First-principles data

| Formula | Symmetry | Functional | Remark | Result |
|---|---|---|---|---|
| MgTe2O5(001) (Pbcn) grown on barium stannate (110) (Pm-3m) | - | r2SCAN+rVV10 | - | work of interfacial separation 0.623 J m-2; closest atomic contact across the interface 2.04 angstrom; interface dipole Δ -1.17 eV |
| hafnium ditelluride (0001) (P-3m1) grown on CaZn2P2(0001) (P-3m1) | - | r2SCAN+rVV10 | - | closest atomic contact across the interface 2.82 angstrom; interface dipole Δ 0.0998 eV |
| indium(101) (I4/mmm) grown on PrMg(100) (Pm-3m), fit 2 | - | r2SCAN+rVV10 | - | work of interfacial separation 2.01 J m-2; closest atomic contact across the interface 3.20 angstrom; contact potential 1.48 eV |
| Pm-3m TiIr3(110) on P42/mnm RuO2(100) | - | r2SCAN+rVV10 | - | work of interfacial separation 3.03 J m-2; closest atomic contact across the interface 1.87 angstrom; contact potential -1.44 eV |
| iron(110) (Im-3m) on copper indium telluride (110) (I-42d), fit 2 | - | r2SCAN+rVV10 with HSE06 band edges | this method failed a lab check: a barrier's change between two metals on one substrate | φ_Bn 0.347 eV; φ_Bp 0.485 eV |
| HfS2 on ZrNI | - | HSE06 with r2SCAN's spin-orbit shift | - | calculated bandgap of the bottom layer 1.17 eV; calculated bandgap of the top layer 2.01 eV |
| 1L-bismuth oxyiodide/1L-molybdenum sulfide selenide | - | r2SCAN+rVV10 | - | binding energy E_b 14.1 meV Å⁻²; vertical distance between the layers 3.53 angstrom; interface dipole Δ -0.179 eV |
| GaGeO3 | P-31m | derived from HSE06 and from an estimate of the branch point (r2SCAN) | - | shifted CNL position E_CNL − E_C -1.121 eV |